We ran r2SCAN on Nb8Ag (I4/mmm) (+1% biaxial strain in the (001) plane, other dimensions held) and found that its lowest optical phonon at the zone centre (negative if imaginary) is 99.77 cm⁻¹.